PuS<sub>2</sub>Cl<sub>2</sub> [C2/m, no. 12]; r²SCAN+rVV10 shifted to the HSE06 gap; RI at 589 nm (vibration direction 7° from b) 1.09; RI at 589 nm (49° from the c axis) 2.41; principal refractive index at 589 nm (25° from a) 2.45
MoI<sub>3</sub> [P6<sub>3</sub>/mcm, no. 193]; r²SCAN+U+rVV10; formation energy from the elements -0.47 eV atom⁻¹ [measured: MoI3 (phase not stated): formation enthalpy = -113 kJ/mol, or -0.293 eV/atom]
Zn<sub>9</sub>Sc<sub>2</sub>La [R-3m, no. 166]; r²SCAN; bulk elastic modulus 86 GPa
In<sub>2</sub>PdSc<sub>6</sub> [P-62m, no. 189]; r²SCAN; bulk elastic modulus 73 GPa